First-principles data

According to MACE-MPA-0 (machine-learned potential), chalcopyrite-type ZnSiP2 has an atomic volume of 19.6 A^3/atom. According to PET-OMAD-S (machine-learned potential), Sn3Si2GeC6 (space group Cm) has an atomic volume of 13.3 A^3/atom. At the SevenNet-l3i5 (machine-learned potential) level, MgHgSeTe (space group R3m) shows an atomic volume of 32.2 A^3/atom. At the Stillinger-Weber (force field) level, Cd8SeS3Te4 (space group P3m1) shows an atomic volume of 29.5 A^3/atom. At the WC level, SiGeC4N8 (space group P-43m) shows an atomic volume of 22.3 A^3/atom. At the LDA level, Sn2SeTe (space group C2/m) shows an atomic volume of 28.0 A^3/atom. According to PET-OMat-S (machine-learned potential), Si3C2Sn (space group Cm) has an atomic volume of 16.2 A^3/atom. At the SevenNet-l3i5 (machine-learned potential) level, AgHg3Li12 (space group Pm-3m) shows an atomic volume of 17.5 A^3/atom.